At the rev-vdW-DF2 level, KAu2SbSe4 (I-42m) shows a density of electronic states g(E) within roughly 0.2 eV on either side of the Fermi level of 0.561 states/eV per atom.
At the PET-OMat-S (machine-learned potential) level, GaAl6BN8 (P-4m2) (+2% (001) biaxial strain) shows a lattice thermal conductivity (κxx + κyy + κzz)/3 at room temperature of 42.53 W/(m·K), a lattice thermal conductivity κ⊥ (normal to c) at room temperature of 44.04 W/(m·K), a lattice thermal conductivity κL along c at room temperature of 39.51 W/(m·K) and an isotopically pure lattice thermal conductivity κ_pure at room temperature, averaged over x, y and z of 43.34 W/(m·K).
According to HISS+SOC, Ag6As2O6SeS (R3) has a mean atomic volume of 18.0 Å^3/atom.
At the HSE06 level, Ga5Al3Sb4As4 (Amm2) (+3% strain along [100], no Poisson relaxation) shows a calculated Eg (direct) of 0.698 eV.